DFT results

Task: estimate the r²SCAN+rVV10 result for CdCu2GeSe2S2 in C2, monoclinic.
Answer: volume 21.1 Å^3/atom

Q: What does an optimally tuned hybrid (PBE-based) give for Mo3K2O10 in C2/c, monoclinic?
A: The tuned short-range exact-exchange admixture is 20.4 % and the spread of the WF selected for tuning is 1.10 Å².

Q: What does DFT (r2SCAN) give for the Zr4InN3(10-12) surface in P63/mmc, hexagonal?
A: The surface energy γ is 1.94 J/m2.

Q: What does DFT (r2SCAN) give for GaNi6Ge2Sb in Cmcm, orthorhombic?
A: The elastic shear modulus is 53 GPa and the elastic modulus (E) is 142 GPa.

Task: estimate the r²SCAN+U result for PrBi8Fe7B16O48 in R-3, rhombohedral.
Answer: formation energy per atom -2.19 eV per atom

Task: estimate the r²SCAN+rVV10 result for the WMg3N4(0 1 0) surface in Pmn21, orthorhombic.
Answer: E_vac − E_VBM (semilocal DFT) 5.17 eV and depth of the conduction band minimum below the vacuum level in semilocal DFT 1.05 eV

Experiment gives AlMn (L1_0, P4/mmm) a saturation magnetisation of 0.704 T (298 K). Experiment gives AlMn (τ, P4/mmm) an ordered moment of 1.94 μB (for Mn).
Q: What does DFT (r2SCAN) give for AlMn in Pnma, orthorhombic?
A: The max. atomic moment is 3.24 μ_B, the saturation magnetisation μ_0M_s is 1.30 T, the unsigned degree of spin polarisation at E_F is 28 % and the E(lowest non-FM order) − E(FM) is 81 meV per magnetic atom.

Q: What does DFT (r2SCAN) give for PtBeBr6 in P-1, triclinic?
A: The magnetic moment per atom is 0.00 μ_B/atom.

Q: What does RPBE give for the IrCoGe2(1 0 1) surface in Pmn21, orthorhombic (remark: relaxed again to an a axis 7% longer than its try's)?
A: The E_ad of H using RPBE is -0.46 eV, the E_ad of S using RPBE is -1.20 eV and the hydrogen adsorption energy minus sulfur adsorption energy calculated with the RPBE functional is 0.74 eV.

Task: estimate the DFT (r2SCAN) result for Sc8CsTe10 in Pmm2, orthorhombic.
Answer: specific surface energy of the easiest face in its most favourable termination 0.19 J/m2 and work function of the most stable termination of the lowest-energy surface 1.22 eV

Q: What does hybrid DFT (HSE06) give for PdMgSe2 in P42/mmc, tetragonal?
A: The calculated band gap is 1.19 eV.

Q: What does r²SCAN+rVV10 give for NiSeO3 in Pnma, orthorhombic?
A: The volume is 10.7 Å^3/atom.

Task: estimate the DFT-PBEsol result for PdBaSi in P213, cubic.
Answer: ρ 6.20 g/cm³ and electronic DOS g(E_F) 0.23 per eV per atom

Task: estimate the DFT (r2SCAN) result for Rh2Ni9O13 in C2/m, monoclinic.
Answer: B_0 161 GPa

Q: What does r²SCAN+U give for V3ScO9 in P-1, triclinic?
A: The magnetic moment per atom is 0.00 μ_B/atom.

Task: estimate the hybrid DFT (HSE06) result for RuTeS in P213, cubic.
Answer: calculated minimum vertical gap between the valence and conduction bands 1.68 eV and calculated E_g^SOC 1.27 eV

Task: estimate the r²SCAN+rVV10 result for the SnGe8(10-12) surface in P-3, trigonal.
Answer: surface energy γ 1.21 J/m2

Q: What does a learned potential, on a structure that the potential relaxed and DFT didn't give for Ir2Sn2Ge in P-3m1?
A: The volume after relaxation with a machine-learning interatomic potential instead of DFT is 18.20 Å^3/atom, the formation energy from a machine-learning potential on its own relaxed structure without DFT relaxation is -0.142 eV per atom and the MLP-predicted formation energy with respect to competing phases for a structure relaxed by the MLP only, without DFT is 193 meV per atom.

Task: estimate the hybrid DFT (HSE06) result for InLaSrSeS3 in Pnma, orthorhombic.
Answer: calculated minimum vertical gap between the valence and conduction bands 2.48 eV and calculated E_g^SOC 2.39 eV

Task: estimate the r²SCAN+rVV10 result for Ga2ZnGeAs4 in I-4, tetragonal.
Answer: calculated minimum vertical gap between the valence and conduction bands 0.54 eV

Task: estimate the r²SCAN+rVV10 result for Ga3Mg6Li2NaTe12 in Pmn21, orthorhombic.
Answer: elastic shear modulus 12 GPa and elastic modulus (E) 32 GPa

Q: What does r²SCAN, against HSE06's band edges give for interstitial hydrogen (H_i) in In2CuPS2 in I-4m2, tetragonal?
A: The formation energy of H_i⁺ at the VBM is 0.74 eV.

Task: estimate the r²SCAN, with HSE06's ε∞ result for TaGdO4 in C2/c, monoclinic.
Answer: total (electronic + ionic) dielectric constant 18.0

Q: What does DFT (r2SCAN) give for the (101) surface of Zr9S2 in I41/amd?
A: The surface energy γ is 1.67 J/m2.

Task: estimate the B3LYP result for TlCu16B15S32 in P-4.
Answer: volume 15.3 Å^3/atom

Q: What does r²SCAN+rVV10 give for SnCd6Hg3Li2Te4Se8 in P222, orthorhombic?
A: The volume is 29.6 Å^3/atom.

Task: estimate the DD-r²SCANH with spin-orbit coupling result for GaKO2 in Pbca, orthorhombic.
Answer: energy by which the lowest direct gap exceeds the band gap with the DD-r2SCANH functional 0.00 eV

Task: estimate the r²SCAN+rVV10 result for ordered Ta0.5Nb0.5C in R-3m, rhombohedral.
Answer: ρ 11.11 g/cm³, E_compound − E_competing phases 18 meV per atom, cohesive energy 8.33 eV per atom and electronic DOS g(E_F) 0.33 per eV per atom

Q: What does r²SCAN+rVV10 give for VSb2I2 in R-3m, rhombohedral?
A: The volume is 33.1 Å^3/atom.

Task: estimate the DFT (r2SCAN) result for La2SbN in P21/m.
Answer: magnetic moment per atom 0.00 μ_B/atom

Q: What does r²SCAN+U give for MoBaO4 in Pna21, orthorhombic?
A: The electronic part of the relative permittivity (ε_el) is 3.26, the wavenumber of the lowest optical phonon at the Γ point is 44 cm-1 and the frequency of the highest optical mode at the Γ point (LO–TO splitting included) is 925 cm-1.

Q: What does hybrid DFT (HSE06) give for GeSi4H2Br in C2/m?
A: The calculated band gap is 1.93 eV.